First-principles data

## slab model of the monoclinic HfO<sub>2</sub> (-111) surface (P21/c, free-standing, 6 cation layers), with 2 H2O taken up on each face, doped with 2 Al for Hf and 1 O vacancy per 44 Å² cell, dopants in the middle layers
r2SCAN+rVV10 results
remark: not checked against measurements
mean Al ECoN: 4.75
average nearest-neighbor bond length of Al: 1.863 angstrom
mean Al Bader charge: 2.50 e
Al–Al NN distance: 3.27 angstrom
minimum distance between Al and the oxygen vacancy: 2.17 angstrom
avg. bond-vector change (far from dopants): 0.05 angstrom